Simulation summary

Task: estimate the r2SCAN result for Ni4SnAsP2 in Pmn2_1.
Answer: theoretical density 7.34 g/cm3, energy above the convex hull of competing phases 19 meV/atom, cohesive energy Ec 4.33 eV per atom and electronic density of states at the Fermi level N(EF) 0.35 per eV per atom

Task: estimate the r2SCAN result for 4H-InP in P63mc.
Answer: theoretical density 4.70 g/cm3, energy above the convex hull of competing phases -279 meV/atom and cohesive energy Ec 3.27 eV per atom
Experimentally, InP (F-43m) has a density of 4.79 g/cm³ (300 K) and a cohesive energy of 158.6 kcal/mol.

Task: estimate the r2SCAN result for silver hexafluoroarsenate(V) (AgAsF6) in R-3.
Answer: theoretical density 4.40 g/cm3, energy above the convex hull of competing phases -117 meV/atom and cohesive energy Ec 3.46 eV per atom

Task: estimate the r2SCAN+U result for Sr2CrO4Cl in Pbcm.
Answer: theoretical density 3.90 g/cm3 and energy above the convex hull of competing phases -24 meV/atom